Simulation summary

crystal  symmetry  case  theory  remark  result
deprotonation of [Ni(C3H4N2)(H2O)5]²⁺ in water to give [Ni(C3H4N2)(OH)(H2O)4]⁺ and H⁺  -  ligand, in any protonation state: imidazole  LC-ωPBE-D3(BJ)/SMD//B3LYP-D4 with no outer waters and a literature proton hydration energy  the same calculation in ωB97M-V/SMD missed its lab check; the method's mean absolute error on like measurements is 4.1 log units  pKa at 25 °C 14.8
F_Se defect in a free-standing 1T-ZrSe2 monolayer  -  -  HSE06  such sites, shapes and spins missed their lab check  net spin moment (charge +1) 0.0 μB; distance from the F atom to its nearest neighbour, Zr (charge +1) 2.35 Å; Bader charge of the F atom (charge +1) -0.85 e
Si-terminated bare CoSi2(111) surface (outermost trilayer Si-Co-Si)  -  surface Si atom (bonded to H, 3 Co and 3 Si, and to Si of the adsorbate; 0.1 Å below the adsorbate-free surface's top heavy atom) beside reacted Si2H6 (split into SiH3 (on Co) and SiH3 (on Co and Si)), surface coverage 0.91 nm⁻²  PBEsol ΔSCF on r2SCAN+rVV10 geometries  its lab check passed, but had no case like this; other products may be lower  core-level Si 2p3/2 binding energy (from the Fermi level, calibrated to one measured line) 99.59 eV; core-level Si 2p3/2 binding-energy shift (relative to the substrate's own line) 0.01 eV
polar orthorhombic (Pca21) HfO2 with Ti on 6.25% of the cation sites  -  0 GPa, Hf30Ti2O64 quasirandom supercell, single configuration  PBEsol  not checked against measurements  Hill bulk modulus 207 GPa; Hill shear modulus 110 GPa
an O vacancy near the interface of HfO2/SiO2 on Si(110)  -  1.0 Å into the amorphous SiO2 from interface 2, the first interface of SiO2 with HfO2, at a site bonded to 2 Hf + 1 Si  TASK  one site in one model; shallow levels aren't counted  stable charge across the gap of Si 0.00 e
cubic GaAs  -  As_{Ga}–V_{Ga} complex, lowest formation energy configuration for each q  HSE06  -  change in formation energy at a hydrostatic volume change of -1.5% (charge 0) -97 meV; change in formation energy at a hydrostatic volume change of +1.5% (charge 0) 76 meV; change in formation energy at -2% biaxial strain in the (001) plane in the most favourable orientation (charge 0) -239 meV; change in formation energy at +2% biaxial strain in the (001) plane in the most favourable orientation (charge 0) 72 meV; change in formation energy at -1% strain under uniaxial stress along [110] in the most favourable orientation (charge 0) -71 meV; change in formation energy at +1% strain under uniaxial stress along [110] in the most favourable orientation (charge 0) 2 meV
H⁻ + Sn(OH)2 dissociation channel of isolated SnH(OH)2⁻  -  -  ωB97M-V//ωB97X-D3(BJ)  not checked against measurements  dissociation energy at 0 K 2.53 eV
Σ77 (645)[11-2] symmetric tilt grain boundary in CsCl-type NiAl  -  -  PBEsol  not checked against measurements; a lower structure may exist; may depend on the cell's size  grain boundary energy 1.034 J/m²
Al  #225  Mn_Al + N_i defect complex, periodic simulation cell of 108 sites  PBEsol on rescaled r2SCAN geometries  not checked against measurements; takes r2SCAN's k-mesh correction, which is too large for this functional; may not be converged with the k-mesh; only an order of magnitude, with no vibrational entropy  log10 of the equilibrium pairing constant (the pairs' concentration over the product of the lone atoms', all per host atom, in dilute solution at 100 °C) 2.2; log10 of the equilibrium pairing constant (the pairs' concentration over the product of the lone atoms', all per host atom, in dilute solution at 400 °C) 1.7
Ru interstitial in a-Zr2Al2O7  -  total charge +2, sample mean over the set of cells  HSE06 on r2SCAN geometries  not checked against measurements; a learned potential made the glass; a lower path may be missing  barrier to migrate 10 Å from its lowest site 3.66 eV
antifluorite Rh2P  -  -  LAK  not checked against measurements  ballistic conductance per area (across the (001) plane) 0.800 ×10¹⁵ S/m²; ballistic conductance per area (across the (110) plane) 0.769 ×10¹⁵ S/m²; ballistic conductance per area (across the (111) plane) 0.780 ×10¹⁵ S/m²; ballistic conductance per area (mean over all planes) 0.780 ×10¹⁵ S/m²
AlN(10-10), with one NH2 on each top Al and one H on each top N, after adsorbing 2.2 HF per nm²  -  surface area of 0.93 nm² per cell  r2SCAN+rVV10  -  mean Bader charge before the modification (surface N bonded to 1 H of the added atoms) -1.55 e; mean Bader charge after the modification (surface N bonded to 1 H of the added atoms) -1.13 e